Simulation summary

[r2SCAN+rVV10] hydroxylated monoclinic HfO2(001), with 7.6 bridging OH per nm², reaction O-H* + O-Hf(NMe2)3* → (O)2Hf(NMe2)2* + HNMe2 (later ligand exchange; following O-H* + Hf(NMe2)4 → O-Hf(NMe2)3* + HNMe2; the grafted Hf is bonded to two O and one OH of the surface), 1.06 nm² cell (remark: not checked against measurements): reaction energy to the separated products = 0.56 eV, ΔE_rxn (adsorbed products, before desorption) = -0.70 eV, desorption energy E_des (gaseous product) = 1.27 eV
[ωB97M(2)//PBE0-D3(BJ)] gas-phase reaction Rh(iPr-amd)(CO)2 + NH3 → Rh(NH2)(CO)2 + HiPr-amd, iPr-amd: N,N'-diisopropylacetamidinato (remark: not checked against measurements; the saddle lies below the separated products; the barrier from the reactants' complex may be much higher): single-step enthalpy barrier at 298 K from separated reactants = 13.2 kJ/mol